With PBEsol, we obtain for Ir5Al6 (Immm) a volume of 14 Å³ per atom.
With PET-MAD-S 1.6 (machine-learned potential), we obtain for neutral boron at an interstitial site in PdCuSn₄ (Fmmm) (24-atom host supercell, chemical potentials taken from the elemental phases) a formation energy of 2.4 eV.
Calculations on Ag₄Pt₅ (I4/mmm) with PET-OMAD-S (machine-learned potential) yield a bulk modulus of 192 GPa.
With r2SCAN, we obtain for a neutral vacant antimony site (site 2 of 3) in Ga₃AsSb₂ (Pmm2) (24-atom host supercell, chemical potentials taken from the elemental phases) a formation energy of 3.0 eV.
Calculations on Sn₂Si₃C₂Ge₃ (I-4m2) with MACE-MPA-0 (machine-learned potential) (remark: doubtful: it relaxed to a cell whose proportions differ from the given one's by over 8%) yield an elastic constant C44 of 37.60 GPa, a Poisson's ratio (Hill average) of 0.337, a Vickers hardness (empirical estimate) of 5.073 GPa, a longitudinal speed of sound in a polycrystal of 5.251 km/s, a transverse speed of sound in a polycrystal of 2.601 km/s and an elastic Debye temperature of 326.6 K.
With PBEsol, we obtain for AgAlSiTe3Se (P1) a shear modulus (Hill average) of 19.02 GPa, a Young's modulus (Hill average) of 48.10 GPa, a highest zone-centre vibration of the computed cell of 378.4 cm⁻¹, an energy of mixing from AgAlSiTe4 and AgAlSiSe4 in the I-4 structure of 8.847 meV/atom, a Poisson's ratio (Hill average) of 0.264 and a longitudinal speed of sound in a polycrystal of 3.361 km/s.
With PET-OMAD-S (machine-learned potential), we obtain for the (100) surface plane of BaAu₂BiSb (P4/nmm) (d_slab = 4.9 Å) a surface energy of 0.5 J/m².
Calculations on aluminum replacing niobium in NbAu₂ (P6/mmm) (1 of 9 replaced) with r2SCAN yield a lattice constant a of 4.663 Å, a lattice constant c of 2.748 Å, a mean distance from the doped site to its 14 nearest neighbours of 2.996 Å and a change in volume per atom of 0.222 %.
With r2SCAN, we obtain for the (11-20) surface plane of Ba₂Pt (R-3m) (d_slab = 6.8 Å) a work function of 2.3 eV.
With optB88-vdW, we obtain for cobalt replacing manganese in ordered Zr₀.₅Ti₁.₅Mn (P4/mmm) (12.5% Co doping) a density of states within about 0.4 eV of the Fermi level of 1.092 states/eV per atom.
With MACE-MPA-0 (machine-learned potential), we obtain for LaLuTa₂N₄O₂ (Fmm2) a formation energy of -2.0 eV per atom.
Calculations on tin replacing gallium (5-fold site) in SrPtCuGa₂ (Cmme) (1 of 12 replaced) with r2SCAN+rVV10 yield a density of states within about 0.4 eV of the Fermi level of 0.449 states/eV per atom.